We ran HISS on an As dangling bond (backed by two Ga and one In) with added H near the interface of Al2O3 on In0.5Ga0.5As(110) (1.0 Å into the In0.5Ga0.5As from interface 2, the lower (110) face of In0.5Ga0.5As against Al2O3) (remark: one site in one model; shallow levels aren't counted; a lower structure may be missing) and found that its thermodynamically stable charge state for all Fermi levels in the In$_{0.5}$Ga$_{0.5}$As gap is 0.00 e.